optB88-vdW on rev-vdW-DF2 geometries predicts that an ordered monolayer of the thiol C4H10S (R-SH → RS* + ½ H2, R = butyl) on bare Cu(111) (3.64 molecules per nm², 1 per cell) (remark: not checked against measurements; noisy by about 0.05 eV) has a substrate workfunction (WF) before SAM deposition of 5.08 eV.